Crystal, Space group, System, Theory, Remark, E_form [eV/atom]
InAl3As3Sb, Amm2, -, SevenNet-l3i5 (machine-learned potential), -, -0.34
Pt8Cu, "I4/mmm, no. 139", -, AM05, doubtful: it includes the strain energy of another functional's geometry, -0.04
Pb4Si7C, Pm, -, r²SCAN, -, 0.38
corundum-type Mg4Ta2O9, P-3c1, P-3c1 order with 67% unlike pairs, r²SCAN, doubtful: it includes the strain energy of another functional's geometry, -3.08